Simulation summary

We ran harmonic transition-state theory on RPBE//rev-vdW-DF2 on the reaction Al(CH3CH(CH3)O)(N(CH3)2)2* → Al(CH3CH(CH3)O)(N(CH3)2)* + N(CH3)2* on Al-terminated Al3Ti(110) and found that its log10 of the forward rate constant in s⁻¹ at 200 °C is 8.3, its log10 of the forward rate constant in s⁻¹ at 300 °C is 9.3, its log10 of the forward rate constant in s⁻¹ at 400 °C is 10.0, its log10 of the site-normalized backward rate constant in s⁻¹ at unit coverages, 300 °C is 4.6 and its log10 γ at 300 °C, γ = reaction probability per gas-surface collision is -3.4.